DFT results

We ran DFT-PBEsol on In3GaAl2N6 (P3m1, no. 156) (+1.5% uniaxial strain along [1-100]) and found that its CBM effective mass is 0.10 mₑ. When W3Re (P2/m, no. 10) is calculated with PET-MAD-S 1.6 (machine-learned potential) (remark: without LO-TO splitting), the highest-frequency Γ mode without LO–TO splitting is 194 cm^-1. We ran PBE+rVV10L on Hf3Zr3Al6C10 (P-3m1) and found that its mean density of states in a window of roughly ±0.4 eV centred on EF is 0.090 states/eV per atom. We ran DFT (LDA) on Ti3InN4 (Pm-3m, no. 221) and found that its bulk elastic modulus is 277 GPa. We ran PET-OMat-S (machine-learned potential) on TiNbN2 (P2/m, no. 10) (+0.8% biaxial strain in the (001) plane) and found that its energy relative to the unstrained structure is 1.485 meV per atom and its half-trace of the in-plane stress tensor (compression negative) is 2.871 GPa. We ran DFT-PBEsol on MgSiN2 (R-3m, no. 166) and found that its E_f is -1.1 eV atom⁻¹. When Zr2Co2In (P4/mbm, no. 127) is calculated with DFT-PBE, the V/N is 17 Å³/atom. When Li4AgBr5 (I4/mmm, no. 139) (at 1 GPa) is calculated with optB88-vdW, the theoretical minimum vertical band gap is 3.553 eV.